Calculations on SiH₂Cl on the Si-terminated tetragonal WSi₂(112) surface at an initial F coverage of 14.5 atoms/nm² (1.24 nm² cell) with optB88-vdW//rev-vdW-DF2 (remark: the same calculation in rev-vdW-DF2 missed its lab check on clean surfaces; the surface itself rearranges; the layer rearranges into a lower form than its reference; the layer has a lower arrangement that the search missed; may include a further rebuilding of the surface) yield a ΔEf (vs. SiH₄(g), HCl(g), H₂(g)) of -0.71 eV and a change in adsorption energy relative to the clean surface (positive = weaker binding) of 1.05 eV.
Calculations on a Ga atom (bonded to 4 O; 3.59 Å from the defect) at interstitial H (charge -1; as H on metal; nearest metals Zn at 1.7 Å, Zn at 1.8 Å, Zn at 2.8 Å, Zn at 3.3 Å and Zn at 3.4 Å) in amorphous Ga-Zn oxide (Ga:Zn = 1:5) with LAK on r2SCAN geometries (remark: such values missed their lab check; a learned potential made the glass; usually not the lowest form at this charge) yield a ⁷¹Ga quadrupole coupling C_Q (eQV_zz/h) of 7.8 MHz.
Calculations on the nitrogen–hafnium complex (N(O)–Hf(La)) in hexagonal lanthana (charge +3, at a 4-fold site of O, C1 symmetry, local vibrational mode: the only one found about its light atoms, mainly a stretch of O-N) with DFT (r2SCAN) (remark: its lab check passed, but had no case like this) yield a harmonic vibrational frequency of 1069 cm⁻¹, a ν̃_harm (¹⁴N → ¹⁵N at the defect's N) of 1049 cm⁻¹ and an ω_harm (¹⁶O→¹⁸O, one O at 1.37 Å from defect N) of 1042 cm⁻¹.
With transition-state theory on HSE06-D3(BJ)//r2SCAN+rVV10, we obtain for the reaction O-Sn(tBu)(NMe2)2* + H2O → O-Sn(tBu)(NMe2)(OH)* + HNMe2 (co-reactant's ligand exchange; following O-H* + Sn(tBu)(NMe2)3 → O-Sn(tBu)(NMe2)2* + HNMe2; the grafted Sn is bonded to one O and one OH of the surface) on hydroxylated β-Ga₂O₃(010) surface (5.8 terminal OH nm⁻², 5.8 bridging OH nm⁻²) (1.37 nm² cell) (remark: r2SCAN+rVV10 missed its lab check on barriers; a higher saddle may lie on the way; a lower path may exist; the barrier may be largely the molecule's release from another site) a lg(r/s⁻¹) per free surface site, gas → TS, 1 Torr, 100 °C of -0.3, a lg(r/s⁻¹) per free surface site, gas → TS, 1 Torr, 200 °C of 0.2, a lg(r/s⁻¹) per free surface site, gas → TS, 1 Torr, 300 °C of 0.6, a lg(r/s⁻¹) per free surface site, gas → TS, 1 Torr, 400 °C of 0.9, a log10 of the rate coefficient in s⁻¹ for crossing the barrier out of the adsorbed state at 100 °C of 2.0 and a log10 of the rate coefficient in s⁻¹ for crossing the barrier out of the adsorbed state at 200 °C of 4.4.
With CCSD(T)//ωB97X-D3(BJ), we obtain for the gas-phase DEA channel NbCl₅(OH₂) + e⁻ → NbCl₅⁻ + H₂O (remark: not checked against measurements) an Eth (thermochemical, 0 K) of -2.58 eV.
With r2SCAN+rVV10, we obtain for layered hexagonal (held flat) GaN with Zn on 16.7% of the cation sites and Zr on 16.7% of the cation sites (clamped to the wurtzite phase's (0001) plane at +2% biaxial strain, one quasi-random Ga32Zn8Zr8N48 cell) a volume per cation site of 23.26 Å3, a lattice constant ratio (c/a) of 1.452 and an average in-plane stress (positive = tensile, negative = compressive) of -7.1 GPa.
Calculations on aqueous-phase scission of the tantalum–oxygen bond in TaO(OH)₂-OTaO(OH)₂ (a molecular model for Ta₂O₅) by the F⁻ ion (3 further explicit waters, etchant at 1 mol/L, a path on which the metal first binds the new group) with ωB97M-V/SMD//B3LYP-D4 (remark: this method missed its lab check; the metal has fewer neighbors than in many solids, so may react far more easily than its film; the metal may hold too few waters; ωB97M-V's barriers on metals are below measured ones; forms with a further bridge, which can be much lower, were left out) yield a log₁₀(k_TST/s⁻¹) per bond (25 °C, [etchant] = 1 M) of 2.0.
With r2SCAN+rVV10, we obtain for the etch step (*N)2(*NH)SiF + HCl(g) → (*N)2SiClF···*NH2 (HCl adding across the Si-N back bond (to *NH)) on amorphous Si3N4 with 4.3 NH2 and 4.3 NH per nm² (at the Si that starts bonded to F at 1.61, N at 1.70, N at 1.78 and N at 1.82 Å, 1.16 nm² cell) (remark: this method missed its lab check on barriers; a barrierless path may exist; a higher saddle may lie on the way; a proton is already shared or passed in the adsorbed state; its edge-sharing tetrahedra may be unusually reactive; one patch of a glass that a learned potential made; one site of one small amorphous model; other bonds change too; the surface is metastable, as it has a lower form) a forward barrier from the adsorbed state of 1.34 eV.